DFT results

In4Al2N4AsP [Cm, monoclinic] by r2SCAN => ΔH_mix relative to In2AlN2P (Cm) and In2AlN2As (Cm) 2.214 meV atom⁻¹